r²SCAN+rVV10 run on perovskite SrZrO3 with 2 K for Sr and 1 O vacancy in 8 formula units, lowest arrangement found, stress-free, space group Pm (remark: not checked against measurements) finished: avg. bond distance for Sr = 2.701 angstrom, shortest Sr bond length = 2.501 angstrom, Sr effective coordination number = 8.4, maximum atomic displacement of Sr relative to its ideal position = 0.22 angstrom, avg. bond distance for K = 2.991 angstrom, shortest K bond length = 2.605 angstrom
r²SCAN+rVV10 run on a (001) superlattice of perovskite SrTiO3 and SrHfO3, 1 and 3 cation planes in turn, stress-free, space group Pc (remark: not checked against measurements) finished: avg. bond distance for Sr = 2.706 angstrom, shortest Sr bond length = 2.500 angstrom, Sr effective coordination number = 8.9, maximum atomic displacement of Sr relative to its ideal position = 0.21 angstrom, avg. bond distance for Ti = 1.926 angstrom, shortest Ti bond length = 1.855 angstrom